Calculated properties

r2SCAN predicts that the barium zinc aluminum silicide BaZnAl4Si2 (space group P4/mmm) has a crystal density of 3.64 g cm⁻³, a cohesive energy of 3.61 eV per atom and a DOS at the Fermi level of 0.211 per eV per atom.
r2SCAN predicts that intermetallic ReAl2 (space group Immm) has a crystal density of 9.30 g cm⁻³, an E_hull (compound itself excluded from the hull) of 78 meV/atom, a cohesive energy of 5.16 eV per atom and a DOS at the Fermi level of 0.64 per eV per atom.
r2SCAN+U predicts that manganese chromate (MnCrO4) (space group Cmcm) has a crystal density of 3.74 g cm⁻³ and an E_hull (compound itself excluded from the hull) of 68 meV/atom.
PBEsol predicts that Ni2Cu12SiTe12 (space group P1) has a crystal density of 7.09 g cm⁻³, an E_hull (compound itself excluded from the hull) of 125 meV/atom and a DOS at the Fermi level of 0.53 per eV per atom.
r2SCAN gives the hafnium osmium oxide Hf7OsO16 (space group P1) a crystal density of 10.69 g cm⁻³ and a cohesive energy of 7.45 eV per atom.
r2SCAN+rVV10 gives the barium copper silicide Ba2CuSi3 (space group P6/mmm) a crystal density of 4.70 g cm⁻³, an E_hull (compound itself excluded from the hull) of -61 meV/atom, a cohesive energy of 4.35 eV per atom and a DOS at the Fermi level of 0.26 per eV per atom.
r2SCAN gives copper tantalum telluride (Cu3TaTe4) (space group P-43m) a crystal density of 6.91 g cm⁻³, an E_hull (compound itself excluded from the hull) of -91 meV/atom and a cohesive energy of 3.92 eV per atom.
r2SCAN predicts that BaNb2O11P2 (space group R-3m) has a crystal density of 3.96 g cm⁻³, an E_hull (compound itself excluded from the hull) of 4 meV/atom and a cohesive energy of 6.14 eV per atom.
When InS (Pnnm) is measured, the density is 5.18 g/cm³. r2SCAN gives indium monosulfide (InS) (space group Pbca) a crystal density of 4.66 g cm⁻³, an E_hull (compound itself excluded from the hull) of 8 meV/atom and a cohesive energy of 3.36 eV per atom.
r2SCAN predicts that Pr2Si2S7 (space group P21/c) has a crystal density of 3.43 g cm⁻³ and an E_hull (compound itself excluded from the hull) of 64 meV/atom.
r2SCAN gives the calcium hafnium sulfide CaHf7S12 (space group Cmcm) a crystal density of 6.52 g cm⁻³, an E_hull (compound itself excluded from the hull) of 10 meV/atom, a cohesive energy of 5.94 eV per atom and a DOS at the Fermi level of 0.45 per eV per atom.
r2SCAN predicts that the cobalt manganese chromium sulfide Co8Mn7CrS16 (space group P2) has a crystal density of 3.81 g cm⁻³, an E_hull (compound itself excluded from the hull) of 43 meV/atom and a cohesive energy of 4.25 eV per atom.
r2SCAN+U predicts that the magnesium iron vanadium oxide MgFe5V6O24 (space group P-1) has a crystal density of 3.85 g cm⁻³ and an E_hull (compound itself excluded from the hull) of 32 meV/atom.
r2SCAN gives Mg2CrO5 (space group C2/m) a crystal density of 2.81 g cm⁻³, an E_hull (compound itself excluded from the hull) of 56 meV/atom and a cohesive energy of 5.03 eV per atom.
r2SCAN+rVV10 gives the niobium fluoride Nb3F7 (space group Cmce) a crystal density of 4.79 g cm⁻³, an E_hull (compound itself excluded from the hull) of 25 meV/atom and a cohesive energy of 5.61 eV per atom.
As measured, Ta5Si3 (I4/mcm) has a density of 13.06 g/cm³ (X-ray). r2SCAN gives α-pentatantalum trisilicide a crystal density of 13.00 g cm⁻³, an E_hull (compound itself excluded from the hull) of -61 meV/atom, a cohesive energy of 7.39 eV per atom and a DOS at the Fermi level of 0.33 per eV per atom.
r2SCAN+U gives the gallium chromium molybdenum oxide GaCrMoO6 (space group P42nm) a crystal density of 5.60 g cm⁻³ and an E_hull (compound itself excluded from the hull) of 45 meV/atom.
LDA predicts that intermetallic MoOs2Ir2 (space group R-3m) has a crystal density of 20.38 g cm⁻³ and a DOS at the Fermi level of 0.82 per eV per atom.
r2SCAN+rVV10 gives InNb4Te4Se4 (space group R3m) a crystal density of 6.33 g cm⁻³, an E_hull (compound itself excluded from the hull) of 18 meV/atom and a cohesive energy of 4.63 eV per atom.
r2SCAN0 gives Sr16AuZr7O32 (space group P-1) a crystal density of 5.39 g cm⁻³ and an E_hull (compound itself excluded from the hull) of 46 meV/atom.
r2SCAN+rVV10 gives the cadmium zinc oxide CdZn3O4 (space group Cm) a crystal density of 6.09 g cm⁻³, an E_hull (compound itself excluded from the hull) of 37 meV/atom and a cohesive energy of 3.74 eV per atom.
r2SCAN+U gives Co2Y2SrSi3O12 (space group I41/acd) a crystal density of 4.82 g cm⁻³ and an E_hull (compound itself excluded from the hull) of 11 meV/atom.
r2SCAN predicts that the lanthanum silver niobium oxide La11AgNb4O28 (space group P1) has a crystal density of 6.24 g cm⁻³, an E_hull (compound itself excluded from the hull) of 27 meV/atom and a cohesive energy of 6.79 eV per atom.
r2SCAN gives Cu2BaGeSe2S2 (space group Ama2) a crystal density of 4.88 g cm⁻³, an E_hull (compound itself excluded from the hull) of 14 meV/atom and a cohesive energy of 3.99 eV per atom.